DFT results

crystal  symmetry  theory  result
La2PtAu  P21/m  DFT-r2SCAN  average Bader volume of La 22.7 Å³; average Bader volume of Pt 30.6 Å³; average Bader volume of Au 30.2 Å³
YNi₄Au₃O₁₂  Im3̄  r2SCAN+U  Y 4d projected DOS at the Fermi level (states/eV per Y atom) 0.015; Ni 3d projected DOS at the Fermi level (states/eV per Ni atom) 0.21; Au 5d projected DOS at the Fermi level (states/eV per Au atom) 0.087; O 2p projected DOS at the Fermi level (states/eV per O atom) 0.18